We ran detailed balance with unit sticking on r²SCAN+rVV10//rev-vdW-DF2 on CpAl(CH3CH(CH2)CH3)2 on Al/Rh-terminated RhAl(110) (remark: the same calculation in rev-vdW-DF2 missed its lab check on binding energies; some starts fell apart, so it may be short-lived) and found that its log10 of the desorption rate constant in s⁻¹ (200 °C) is -11.4, its log10 of the desorption rate constant in s⁻¹ (300 °C) is -5.9 and its log10 of the desorption rate constant in s⁻¹ (400 °C) is -2.1.
When cyclo-CH2CH2CH2CH2CH2 adsorbed on Mo(111) is calculated with detailed balance with unit sticking on optB88-vdW//rev-vdW-DF2 (remark: the same calculation in rev-vdW-DF2 missed its lab check on binding energies), the log10 of the desorption rate constant in s⁻¹ (200 °C) is 9.2, the log10 of the desorption rate constant in s⁻¹ (300 °C) is 10.3 and the log10 of the desorption rate constant in s⁻¹ (400 °C) is 11.0.
When RuO3 adsorbed on the Ru (10-11) facet is calculated with detailed balance with unit sticking on optB88-vdW//rev-vdW-DF2 (remark: the same calculation in rev-vdW-DF2 missed its lab check on binding energies), the log10 of the desorption rate constant in s⁻¹ (200 °C) is -40.0, the log10 of the desorption rate constant in s⁻¹ (300 °C) is -29.8 and the log10 of the desorption rate constant in s⁻¹ (400 °C) is -22.7.
When BH2F adsorbed on Rh(211) is calculated with detailed balance with unit sticking on r²SCAN+rVV10//rev-vdW-DF2 (remark: the same calculation in rev-vdW-DF2 missed its lab check on binding energies; some starts fell apart, so it may be short-lived; the slab's lower magnetic state isn't used), the log10 of the desorption rate constant in s⁻¹ (200 °C) is -9.8, the log10 of the desorption rate constant in s⁻¹ (300 °C) is -5.2 and the log10 of the desorption rate constant in s⁻¹ (400 °C) is -2.1.